Simulation summary

At the HSE06 level, a Co substitutional on Mo in 2H-MoSe2 (with the pure elements as reservoirs) (remark: a hybrid suits this metal reservoir poorly; not checked against measurements) shows a formation energy with the Fermi level at midgap of 3.42 eV, a thermodynamically stable charge state at E_F = E_VBM + E_g/2 of -1 e, a formation energy at the VBM for charge state +1 of 3.54 eV, a formation energy at the VBM for charge state 0 of 3.57 eV, a formation energy at the VBM for charge state -1 of 4.12 eV and a formation energy at the VBM for charge state -2 of 5.08 eV.

According to rev-vdW-DF2 with HSE06 band edges, a Ni substitutional on Al in ordered In0.5Al0.5P (P-4m2) (with the pure elements as reservoirs) (remark: not checked against measurements) has a formation energy with the Fermi level at midgap of 2.05 eV and a thermodynamically stable charge state at E_F = E_VBM + E_g/2 of -1 e.

At the rev-vdW-DF2 with HSE06 band edges level, a C substitutional on Pb in rock-salt PbSe (with the pure elements as reservoirs) (remark: not checked against measurements) shows a formation energy with the Fermi level at midgap of 5.28 eV and a thermodynamically stable charge state at E_F = E_VBM + E_g/2 of 2 e.

According to r2SCAN with HSE06 band edges, Pt on Si's site in ZrSiO4 (I41/amd) (in the growth that favours it most, with chemical potentials relative to the elements of 0 eV for Pt and -7.11 eV for Si) (remark: not checked against measurements) has a formation energy with the Fermi level at midgap of 3.92 eV.

According to HSE06, Zr on Mg's site in MgZnO2 (Pmc21) (an ordered alloy, with the pure elements as reservoirs) (remark: a hybrid suits this metal reservoir poorly; not checked against measurements) has a formation energy with the Fermi level at midgap of -2.71 eV, a thermodynamically stable charge state at E_F = E_VBM + E_g/2 of 2 e and a formation energy at the VBM for charge state +2 of -6.58 eV.

According to rev-vdW-DF2 with HSE06 band edges, an Au substitutional on As in monoclinic As2Se3 (on the 4e site with 3 Se neighbours at a mean 2.43 Å, with the pure elements as reservoirs) (remark: not checked against measurements) has a formation energy with the Fermi level at midgap of 1.46 eV and a thermodynamically stable charge state at E_F = E_VBM + E_g/2 of -1 e.

At the r2SCAN with HSE06 band edges level, K at an interstitial site in ordered Ga0.75Al0.25P (P-43m) (an ordered alloy, with the pure elements as reservoirs) (remark: a lower state may be missing; not checked against measurements) shows a formation energy with the Fermi level at midgap of 3.57 eV and a thermodynamically stable charge state at E_F = E_VBM + E_g/2 of 1 e.

At the HSE06 level, a P substitutional on La in rhombohedral perovskite LaAlO3 (with the pure elements as reservoirs) (remark: a hybrid suits this metal reservoir poorly; not checked against measurements) shows a formation energy with the Fermi level at midgap of 7.44 eV, a thermodynamically stable charge state at E_F = E_VBM + E_g/2 of 0.00 e, a formation energy at the VBM for charge state +2 of 2.65 eV and a formation energy at the VBM for charge state 0 of 7.44 eV.

At the r2SCAN with HSE06 band edges level, Ag at an interstitial site in zircon-type HfSiO4 (with the pure elements as reservoirs) (remark: a lower state may be missing; not checked against measurements) shows a formation energy with the Fermi level at midgap of 5.58 eV and a thermodynamically stable charge state at E_F = E_VBM + E_g/2 of 1 e.